Computed values

[DD-RSH-CAM] rock-salt MgO, Rh_Mg center: distance from the Rh atom to its nearest neighbour, O (charge 0) = 2.11 Å, displacement of the Rh atom from the lattice site (charge 0) = 0.00 Å, distance from the Rh atom to its nearest neighbour, O (charge -1) = 2.28 Å, displacement of the Rh atom from the lattice site (charge -1) = 0.00 Å
[DD-RSH-CAM] ZnInGaO₄ (space group R3m), Rh_Ga center: distance from the Rh atom to its nearest neighbour, O (charge -1) = 2.03 Å, displacement of the Rh atom from the lattice site (charge -1) = 0.16 Å
[HSE] sinoite (Si₂ON₂), Rh_Si center: distance from the Rh atom to its nearest neighbour, O (charge -2) = 1.99 Å, displacement of the Rh atom from the lattice site (charge -2) = 0.50 Å, distance from the Rh atom to its nearest neighbour, N (charge -3) = 2.03 Å, displacement of the Rh atom from the lattice site (charge -3) = 0.67 Å, distance from the Rh atom to its nearest neighbour, N (charge -4) = 2.08 Å, displacement of the Rh atom from the lattice site (charge -4) = 0.73 Å
[HSE] ZrO₂ (space group Pca2₁), Rh_Zr center: distance from the Rh atom to its nearest neighbour, O (charge +2) = 1.80 Å, displacement of the Rh atom from the lattice site (charge +2) = 0.36 Å, distance from the Rh atom to its nearest neighbour, O (charge +1) = 1.80 Å, displacement of the Rh atom from the lattice site (charge +1) = 0.34 Å, distance from the Rh atom to its nearest neighbour, O (charge 0) = 1.95 Å, displacement of the Rh atom from the lattice site (charge 0) = 0.30 Å